First-principles data

BiNbBr$_8$ in C2/m, biaxially strained by +0.75% in the (001) plane by DFT (LDA) → V/N 28 Å³ per atom
Li$_2$MnV$_3$O$_8$ in R3m, uniaxially strained by -0.5% along [0001] by DFT-PBE → lattice constant a 5.801 Å, unit-cell parameter c 14.74 Å, ρ$_{calc}$ 4.055 g cm⁻³, avg. NN distance r$_{NN}$ 1.945 Å, smallest first-neighbour distance of vanadium 1.895 Å, longest V–neighbour distance in the first coordination sphere 2.066 Å
Au$_3$CuIn$_4$ in P2/m by PET-MAD-S 1.6 (machine-learned potential) (remark: doubtful: it relaxed to a cell whose proportions differ from the given one's by over 8%) → enthalpy of formation -0.2 eV per atom
ordered HgS$_{0.5}$Se$_{0.5}$ in P-4m2, uniaxially strained by -0.5% along [001] by Stillinger-Weber (force field) → strain energy per atom 0.091 meV/atom, σ$_{uniaxial}$ (tensile > 0) -0.218 GPa